{"formula": "Fe₃Al (100)/Cu₂CdSiTe₄ (001) interface", "xc": "r2SCAN+rVV10", "remark": "this method failed a lab check: work of separation", "work of separation [J/m²]": 1.99}
{"formula": "FeAs₂ (101) grown on MgAl₂O₄ (100)", "xc": "r2SCAN+rVV10 with HSE06 band edges", "valence offset (film less substrate) [eV]": 3.67, "conduction offset (film less substrate) [eV]": -2.28}
{"formula": "Li (110)/TaB₂ (10-11) interface, coincidence cell 2", "xc": "r2SCAN+rVV10", "work of separation [J/m²]": 2.14, "shortest distance across [Å]": 2.22, "contact potential [eV]": -1.26}
{"formula": "CaLa5Se8", "sg": "I-4", "xc": "DFT (r2SCAN)", "bulk modulus [GPa]": 62}
{"formula": "Ge₂Sb₂Te₅ (0001)/Cu₃AsS₄ (010) interface", "xc": "r2SCAN+rVV10", "work of separation [J/m²]": 0.321, "shortest distance across [Å]": 3.40, "interface dipole [eV]": -0.276}
{"formula": "rhombohedral intermetallic MgNi₄Ga₃", "sg": "R-3m", "xc": "DFT (r2SCAN)", "bulk modulus [GPa]": 149}
{"formula": "Hf₃Al₃C₅ (0001)/TlBiTe₂ (0001) interface", "xc": "r2SCAN+rVV10", "shortest distance across [Å]": 2.62, "interface dipole [eV]": -0.577}
{"formula": "fcc Co (111)/Cu (111) interface, coincidence cell 4", "xc": "r2SCAN+rVV10", "work of separation [J/m²]": 3.67, "shortest distance across [Å]": 2.32, "contact potential [eV]": 0.157}
{"formula": "Al (100)/KO (110) interface, coincidence cell 4", "xc": "r2SCAN+rVV10", "shortest distance across [Å]": 1.71, "interface dipole [eV]": 3.30}
{"formula": "M′-fergusonite-structured YTaO₄ (−111)–Pd (111) interface", "xc": "r2SCAN+rVV10", "remark": "this method failed a lab check: a work of adhesion's change between two substrates", "work of separation [J/m²]": 1.11, "work of adhesion (at most twice the metal's surface energy) [J/m²]": 1.11, "contact angle [degrees]": 114}
{"formula": "rhombohedral Sc₅GaTe₄ (scandium gallium telluride)", "sg": "R-3m", "xc": "r2SCAN+rVV10", "remark": "the magnetic order is undecided", "largest atomic moment [μB]": 0.11, "magnetisation [T]": 0.02, "size of the spin polarisation at Fermi level [%]": 3, "lead of parallel spins over the best other order [meV per magnetic atom]": 3}
{"formula": "TaB (111)/GaGeTe (0001) interface", "xc": "r2SCAN+rVV10", "shortest distance across [Å]": 2.80, "interface dipole [eV]": 0.375}
{"formula": "R-3c AlF3(01-12) on Fd-3m Ge(111), fit 3", "xc": "r2SCAN+rVV10 with HSE06 band edges", "valence offset (film less substrate) [eV]": -7.41, "conduction offset (film less substrate) [eV]": 2.66}
{"formula": "ThNi₂ (0001)/BeS (111)B", "xc": "r2SCAN+rVV10 with HSE06 band edges", "remark": "this method failed a lab check: a barrier's change between two metals on one substrate", "electron barrier [eV]": 2.07, "hole barrier [eV]": 2.01}
{"formula": "GdGaO₃ (110) grown on ZnO (10-10)", "xc": "r2SCAN+rVV10 with HSE06 band edges", "remark": "4f levels left out", "valence offset (film less substrate) [eV]": -0.794, "conduction offset (film less substrate) [eV]": 2.51}
{"formula": "LaOBr/HfNBr vdW heterojunction", "xc": "r2SCAN+rVV10 with HSE06 band edges", "remark": "this method failed a lab check: barrier for holes", "hole barrier from the lower sheet into the upper [eV]": 0.919}